compound, space group, case, method, calculated band gap [eV], lab value
NbMoPt4, "Pmmm, orthorhombic", -, HISS, 0.00, -
Hf2Ir2BiSb, "P-4m2, tetragonal", -, SCAN+rVV10, 0.48, -
NaAgZnSnS4, "I-4, tetragonal", -, HSE, 2.00, -
ordered Ba1.5Sr0.5HfS4, "C2, monoclinic", -, HISS, 4.30, -
W3MoS2Se6, Pmm2, -, HSEsol, 1.19, -
Cu3SbSe4, I-42m, -, r²SCAN, 0.00, "band gap 0.31 eV (300 K, reported gaps scatter widely, probably defects, absorption)"
Mg2Zn2S3Te, Amm2, -3.6% uniaxial strain along [010], r²SCAN, 1.61, -
Pb2HfTiO6, Imm2, -, RS-DDH+SOC, 2.83, -
Hf2VNbN4, P3m1, on the lattice of Hf2TaNbN4, OFR2, 0.00, -
IrN2, "P21/c, monoclinic", +1.2% axial strain in the [010] direction, r²SCAN, 0.53, -
KScPo2, "P63/mmc, hexagonal", -, HSE, 1.35, -
Cs3Bi2Br9, "P-3m1, trigonal", under biaxial strain of +3% in the (0001) plane, evGW0@r²SCAN, 4.37, unstrained Cs3Bi2Br9 (P-3m1): band gap 2.5 eV